Computed values

WRu2Ni [I4/mmm] | DFT-LDA | volume: 13.0 Å³/atom